Simulation summary

According to r2SCAN, Si substituting for Co at the coincidence interface of B20 CoSi(001) with Ti(0001) (substituting on the most compressed Co site, one antisite atom per 1.15 nm², matched at 6:15 surface cells, rotated by 0°, Ti strained by 3.4% and -0.5%) (remark: not checked against measurements; an idealized interface, with no sites tried inside the Ti; the partner has distorted; a lower, rearranged form isn't counted; may not be fully relaxed; the host has moments that may be an artifact; the interface was relaxed in a higher electronic state) has a segregation energy from a substitutional site in bulk CoSi (negative if bound) of -0.77 eV.
At the RPBE level, S substituting for Si at the coincidence interface of B20 CoSi(001) with Ru(0001) (one solute atom per 0.96 nm², matched at 5:15 surface cells, rotated by 11.6°, Ru strained by 2.5% and -1.4%) (remark: not checked against measurements; an idealized interface, with no sites tried inside the Ru; the interface was relaxed in a higher electronic state) shows a segregation energy from a substitutional site in bulk CoSi (negative if bound) (most stable site) of -1.06 eV.
At the r2SCAN level, Sb substituting for Si at the coincidence interface of B20 CoSi(001) with Ta-terminated WC-type TaN(0001) (one solute atom per 1.54 nm², matched at 8:21 surface cells, rotated by 0°, TaN strained by -0.5% and -1.5%) (remark: not checked against measurements; an idealized interface, with no sites tried inside the TaN; the host has moments that may be an artifact; the interface was relaxed in a higher electronic state) shows a segregation energy from a substitutional site in bulk CoSi (negative if bound) (most stable site) of -1.18 eV.
At the r²SCAN+rVV10 level, S substituting for Co at the coincidence interface of B20 CoSi(001) with two sheets of graphene (substituting on the most open Co site, one solute atom per 0.77 nm², matched at 4:15 surface cells, rotated by 15°, graphene strained by 0.8% and -3%) (remark: not checked against measurements; an idealized interface, with no sites tried inside the graphene; may not be fully relaxed; the host has moments that may be an artifact; the interface was relaxed in a higher electronic state; the solute relaxes over 1 Å off that site) shows a segregation energy from a substitutional site in bulk CoSi (negative if bound) of -4.67 eV.
According to r2SCAN, P in place of Co at the B20 CoSi(001) ∥ O-terminated α-quartz SiO$_{2}$(0001) coincidence interface (substituting for Co 1.6 Å from the interface plane, one solute atom per 1.54 nm², matched at 8:7 surface cells, rotated by 0°, SiO2 strained by 2.9% and 1.8%) (remark: not checked against measurements; an idealized interface, with no sites tried inside the SiO2; the partner has distorted; the host has moments that may be an artifact; the interface was relaxed in a higher electronic state) has a segregation energy from a substitutional site in bulk CoSi (negative if bound) of -3.93 eV.
At the r2SCAN level, Si in place of Co at the CoSi(001) (B20) / TiN(111) (Ti-terminated) coincidence interface (substituting for Co 1.1 Å from the interface plane, one antisite atom per 1.15 nm², matched at 6:15 surface cells, rotated by 0°, TiN strained by 1.5% and -2.4%) (remark: not checked against measurements; an idealized interface, with no sites tried inside the TiN; the host has moments that may be an artifact; the interface was relaxed in a higher electronic state; the antisite atom relaxes over 1 Å off that site) shows a segregation energy from a substitutional site in bulk CoSi (negative if bound) of -1.87 eV.